Calculated properties

Q: What does PBEsol+DMFT give for CrAu4 intermetallic (I4/m)?
A: The largest local d moment surviving at long times in the paramagnet is 4.328 μB and the largest instantaneous d-shell magnetic moment is 4.413 μB.

Task: estimate the PBEsol+DMFT result for Cs2NbBr4I2 (I4/mmm).
Answer: largest local d moment surviving at long times in the paramagnet 0.964 μB and largest instantaneous d-shell magnetic moment 1.691 μB

Task: estimate the PBEsol+DMFT result for MgCu2O3 (Pmmn) (+2.25% shear strain between [001] and [010]).
Answer: largest local d moment surviving at long times in the paramagnet 0.856 μB and largest instantaneous d-shell magnetic moment 0.937 μB

Q: What does PBEsol+DMFT give for RhCo6 intermetallic (C2/m)?
A: The largest local d moment surviving at long times in the paramagnet is 0.857 μB, the largest instantaneous d-shell magnetic moment is 1.666 μB and the m*/m_band is 2.361.

Task: estimate the PBEsol+DMFT result for YCoAl2 intermetallic (Cmcm).
Answer: largest local d moment surviving at long times in the paramagnet 0.129 μB, largest instantaneous d-shell magnetic moment 1.363 μB and m*/m_band 1.143

Task: estimate the PBEsol+DMFT result for VPt7 intermetallic (Fm-3m) (external pressure of 8 GPa).
Answer: largest local d moment surviving at long times in the paramagnet 1.257 μB, largest instantaneous d-shell magnetic moment 2.208 μB and m*/m_band 1.405

Task: estimate the PBEsol+DMFT result for PdCoO2 delafossite (uniaxial strain ε = -2% along [0001]).
Answer: largest local d moment surviving at long times in the paramagnet 0.051 μB, largest instantaneous d-shell magnetic moment 1.030 μB and m*/m_band 1.210

Task: estimate the PBEsol+DMFT result for the nickel aluminum selenide Ni5AlSe2 (I4/mmm) ((001) biaxial strain, ε = +0.75%).
Answer: largest local d moment surviving at long times in the paramagnet 0.084 μB, largest instantaneous d-shell magnetic moment 1.020 μB and m*/m_band 1.398

Task: estimate the PBEsol+DMFT result for the copper silver selenide CuAgSe3 (C2).
Answer: largest local d moment surviving at long times in the paramagnet 0.007 μB, largest instantaneous d-shell magnetic moment 0.308 μB and m*/m_band 1.000

Task: estimate the PBEsol+DMFT result for the nickel lutetium sulfide NiLu2S4 (Fd-3m) (remark: not the ground state).
Answer: largest local d moment surviving at long times in the paramagnet 1.056 μB, largest instantaneous d-shell magnetic moment 1.319 μB and m*/m_band 2.640

Q: What does PBEsol+DMFT give for Ti4FeC2N3 (R3m)?
A: The largest local d moment surviving at long times in the paramagnet is 0.065 μB, the largest instantaneous d-shell magnetic moment is 1.481 μB and the m*/m_band is 1.129.

Task: estimate the PBEsol+DMFT result for MoPt4 intermetallic (R-3m).
Answer: largest local d moment surviving at long times in the paramagnet 0.118 μB, largest instantaneous d-shell magnetic moment 1.773 μB and m*/m_band 1.030

Q: What does PBEsol+DMFT give for MnCdNi2 intermetallic (I4/mmm)?
A: The largest local d moment surviving at long times in the paramagnet is 3.545 μB and the largest instantaneous d-shell magnetic moment is 3.681 μB.

Q: What does PBEsol+DMFT give for FePd8 intermetallic (I4/mmm) (lattice fixed to that of FeCo8)?
A: The largest local d moment surviving at long times in the paramagnet is 2.701 μB and the largest instantaneous d-shell magnetic moment is 2.874 μB.

Q: What does PBEsol+DMFT give for TiAg2Al intermetallic (P4/mmm) (lattice fixed to that of TiCu2Al)?
A: The largest local d moment surviving at long times in the paramagnet is 0.460 μB, the largest instantaneous d-shell magnetic moment is 1.725 μB and the m*/m_band is 1.391.

Task: estimate the PBEsol+DMFT result for CrSeSO8 (Cm).
Answer: largest local d moment surviving at long times in the paramagnet 2.030 μB and largest instantaneous d-shell magnetic moment 2.369 μB

Task: estimate the PBEsol+DMFT result for TaNbCo4Mo2 intermetallic (P-4m2).
Answer: largest local d moment surviving at long times in the paramagnet 0.324 μB, largest instantaneous d-shell magnetic moment 1.735 μB and m*/m_band 1.350

Q: What does PBEsol+DMFT give for vacancy-ordered double perovskite Rb2PdBr6 (Fm-3m)?
A: The largest local d moment surviving at long times in the paramagnet is 0.000 μB and the largest instantaneous d-shell magnetic moment is 1.004 μB.

Q: What does PBEsol+DMFT give for Co12Ag3Pd intermetallic (P-6m2)?
A: The largest local d moment surviving at long times in the paramagnet is 1.010 μB, the largest instantaneous d-shell magnetic moment is 1.681 μB and the m*/m_band is 2.591.

Q: What does PBEsol+DMFT give for A15 V3Au (Pm-3n) (-2% uniaxial strain along [110])?
A: The largest local d moment surviving at long times in the paramagnet is 0.539 μB, the largest instantaneous d-shell magnetic moment is 1.990 μB and the m*/m_band is 1.520.

Q: What does PBEsol+DMFT give for PbNiC2O6 (R-3m)?
A: The largest local d moment surviving at long times in the paramagnet is 1.868 μB and the largest instantaneous d-shell magnetic moment is 1.903 μB.

Task: estimate the PBEsol+DMFT result for MgHf2Ni9 intermetallic (P4/mmm).
Answer: largest local d moment surviving at long times in the paramagnet 0.286 μB, largest instantaneous d-shell magnetic moment 1.008 μB and m*/m_band 1.660

Q: What does PBEsol+DMFT give for the copper oxide CuO (P63mc)?
A: The largest local d moment surviving at long times in the paramagnet is 0.936 μB and the largest instantaneous d-shell magnetic moment is 0.973 μB.

Task: estimate the PBEsol+DMFT result for Co2AgSn4 intermetallic (R-3m).
Answer: largest local d moment surviving at long times in the paramagnet 0.149 μB, largest instantaneous d-shell magnetic moment 1.347 μB and m*/m_band 1.266

Task: estimate the PBEsol+DMFT result for ScRhAuSn intermetallic (I-4m2).
Answer: largest local d moment surviving at long times in the paramagnet 0.097 μB, largest instantaneous d-shell magnetic moment 1.137 μB and m*/m_band 1.079

Q: What does PBEsol+DMFT give for Cd2Fe2Ge2N (C2/m)?
A: The largest local d moment surviving at long times in the paramagnet is 0.296 μB, the largest instantaneous d-shell magnetic moment is 1.797 μB and the m*/m_band is 1.359.

Q: What does PBEsol+DMFT give for the zirconium palladium indium phosphide Zr2Pd2InP (I-42d)?
A: The largest local d moment surviving at long times in the paramagnet is 0.019 μB and the largest instantaneous d-shell magnetic moment is 0.837 μB.

Task: estimate the PBEsol+DMFT result for MgLa2CoCu intermetallic (P4/mmm) (lattice fixed to that of MgLa2CoAg).
Answer: largest local d moment surviving at long times in the paramagnet 0.037 μB, largest instantaneous d-shell magnetic moment 1.330 μB and m*/m_band 1.050

Task: estimate the PBEsol+DMFT result for the iron silicide Fe5Si7 (I4mm) ((001) biaxial strain, ε = -2%).
Answer: largest local d moment surviving at long times in the paramagnet 0.387 μB, largest instantaneous d-shell magnetic moment 1.666 μB and m*/m_band 1.456

Q: What does PBEsol+DMFT give for HfTiAsB (P63mc)?
A: The largest local d moment surviving at long times in the paramagnet is 0.046 μB, the largest instantaneous d-shell magnetic moment is 1.536 μB and the m*/m_band is 1.053.

Task: estimate the PBEsol+DMFT result for the magnesium tungsten manganese boride MgWMn2B4 (Pmmm).
Answer: largest local d moment surviving at long times in the paramagnet 0.773 μB, largest instantaneous d-shell magnetic moment 2.054 μB and m*/m_band 1.828

Task: estimate the PBEsol+DMFT result for Sc5Co4Ga intermetallic (P4/mmm) (+2.4% [100] uniaxial strain, lateral dimensions fixed).
Answer: largest local d moment surviving at long times in the paramagnet 0.258 μB, largest instantaneous d-shell magnetic moment 1.437 μB and m*/m_band 1.464